Calculated properties

Au4ZnIn in Imma by r²SCAN => avg. Bader charge (Au) -0.36 e, avg. Bader charge (Zn) 0.70 e, avg. Bader charge (In) 0.75 e
Ir4PdB4 in P-1 by r²SCAN => avg. Bader charge (Ir) -0.35 e, avg. Bader charge (Pd) 0.10 e, avg. Bader charge (B) 0.32 e
Fe₂CuRbCl₈ in C2/m by r2SCAN+U+rVV10 => avg. Bader charge (Rb) 0.89 e, avg. Bader charge (Cu) 0.84 e, avg. Bader charge (Fe) 1.58 e, avg. Bader charge (Cl) -0.61 e
Ni5Cu3Zn3 in P1 by r²SCAN => avg. Bader charge (Ni) -0.13 e, avg. Bader charge (Cu) -0.04 e, avg. Bader charge (Zn) 0.25 e
C12H11ClN2O in P21 by r2SCAN+rVV10 => avg. Bader charge (C) 0.16 e, avg. Bader charge (H) 0.11 e, avg. Bader charge (O) -1.26 e, avg. Bader charge (N) -0.78 e, avg. Bader charge (Cl) -0.25 e
AcAgCsBr₅ in C2/c by r2SCAN+rVV10 => avg. Bader charge (Cs) 0.86 e, avg. Bader charge (Ag) 0.50 e, avg. Bader charge (Ac) 2.17 e, avg. Bader charge (Br) -0.71 e
Mg3Ga3Al in C2/m by r²SCAN => avg. Bader charge (Mg) 1.53 e, avg. Bader charge (Ga) -1.85 e, avg. Bader charge (Al) 0.96 e
Au₆Ag₅Mn in Immm by r²SCAN => avg. Bader charge (Mn) 1.04 e, avg. Bader charge (Ag) 0.18 e, avg. Bader charge (Au) -0.32 e
Pb₂Cs₃I₅Br₂ in I4/mmm by r2SCAN+rVV10 => avg. Bader charge (Cs) 0.87 e, avg. Bader charge (Pb) 1.03 e, avg. Bader charge (I) -0.64 e, avg. Bader charge (Br) -0.74 e
RbICl4 in I4/mcm by r2SCAN+rVV10 => avg. Bader charge (Rb) 0.87 e, avg. Bader charge (I) 1.19 e, avg. Bader charge (Cl) -0.52 e
Ir₂RuTi₃ in P4/mmm by r²SCAN => avg. Bader charge (Ti) 1.51 e, avg. Bader charge (Ru) -1.40 e, avg. Bader charge (Ir) -1.57 e
Hf3TiC4 in Pm-3m by r²SCAN => avg. Bader charge (Hf) 2.06 e, avg. Bader charge (Ti) 1.79 e, avg. Bader charge (C) -1.99 e
Au₅Ba₃ in Cmcm by r²SCAN => avg. Bader charge (Ba) 1.34 e, avg. Bader charge (Au) -0.80 e
UGeCl6 in R-3 by r2SCAN+U => avg. Bader charge (U) 2.44 e, avg. Bader charge (Ge) 1.24 e, avg. Bader charge (Cl) -0.61 e
RuNbLa in P4/nmm by r²SCAN => avg. Bader charge (La) 1.12 e, avg. Bader charge (Nb) 0.79 e, avg. Bader charge (Ru) -1.91 e
Ac₂YTl₃Te₆ in C2/m by r2SCAN+rVV10 => avg. Bader charge (Tl) 0.49 e, avg. Bader charge (Y) 1.87 e, avg. Bader charge (Ac) 1.89 e, avg. Bader charge (Te) -1.19 e
AgCm3SnS7 in P63 by r²SCAN => avg. Bader charge (Ag) 0.27 e, average Bader charge of Cm 1.90 e, avg. Bader charge (Sn) 1.61 e, avg. Bader charge (S) -1.08 e
BiY₆Se₄ in Cmcm by r2SCAN+rVV10 => avg. Bader charge (Y) 1.47 e, avg. Bader charge (Bi) -2.15 e, avg. Bader charge (Se) -1.67 e
GaPd₄MgSc₂ in P4/mmm by r²SCAN => avg. Bader charge (Sc) 1.63 e, avg. Bader charge (Mg) 1.56 e, avg. Bader charge (Pd) -1.26 e, avg. Bader charge (Ga) 0.22 e
C₆H₆NO₆PZn in P2₁/m by r2SCAN+rVV10 => avg. Bader charge (N) -1.32 e, avg. Bader charge (H) 0.38 e, avg. Bader charge (Zn) 1.43 e, avg. Bader charge (C) 0.36 e, avg. Bader charge (P) 3.70 e, avg. Bader charge (O) -1.38 e
Cu₄Ni₁₅Cr in P4/mmm by r²SCAN => avg. Bader charge (Cr) 0.87 e, avg. Bader charge (Ni) -0.07 e, avg. Bader charge (Cu) 0.04 e
Sc2Rh3Si5 in C2/c by r²SCAN => avg. Bader charge (Sc) 1.62 e, avg. Bader charge (Rh) -1.54 e, avg. Bader charge (Si) 0.27 e
Pt₆Fe₅Mn in Cmmm by r²SCAN => avg. Bader charge (Mn) 0.98 e, avg. Bader charge (Fe) 0.79 e, avg. Bader charge (Pt) -0.82 e
KNdW2O8 in C2/m by r²SCAN => avg. Bader charge (K) 0.88 e, avg. Bader charge (Nd) 2.35 e, avg. Bader charge (W) 3.07 e, avg. Bader charge (O) -1.17 e
SnAlTi₄N₂ in P6̄m2 by r²SCAN => avg. Bader charge (Ti) 1.39 e, avg. Bader charge (Al) -0.84 e, avg. Bader charge (Sn) -0.91 e, avg. Bader charge (N) -1.91 e
beta-gadolinium molybdate in P4̄2₁m by r²SCAN => avg. Bader charge (Gd) 2.30 e, avg. Bader charge (Mo) 2.75 e, avg. Bader charge (O) -1.07 e
CuSbBO5 in C2/c by r2SCAN+U => avg. Bader charge (Cu) 1.25 e, avg. Bader charge (Sb) 3.16 e, avg. Bader charge (B) 2.44 e, avg. Bader charge (O) -1.37 e
BiPd₆Sr₂ in C2/m by r²SCAN => avg. Bader charge (Sr) 1.38 e, avg. Bader charge (Pd) -0.48 e, avg. Bader charge (Bi) 0.15 e
C12H16Cl2CuN4O8 in P-1 by r2SCAN+rVV10 => avg. Bader charge (N) -1.23 e, avg. Bader charge (H) 0.18 e, avg. Bader charge (Cu) 1.11 e, avg. Bader charge (C) 0.22 e, avg. Bader charge (O) -1.06 e, avg. Bader charge (Cl) 3.32 e
Zr2AsPS2 in Imm2 by r²SCAN => avg. Bader charge (Zr) 1.96 e, avg. Bader charge (As) -0.72 e, avg. Bader charge (P) -0.96 e, avg. Bader charge (S) -1.12 e
Zn13Ga3 in Amm2 by r²SCAN => avg. Bader charge (Zn) 0.01 e, avg. Bader charge (Ga) -0.03 e
Ru₂SmB₂ in Fddd by r²SCAN => avg. Bader charge (Sm) 1.66 e, avg. Bader charge (Ru) -0.47 e, avg. Bader charge (B) -0.35 e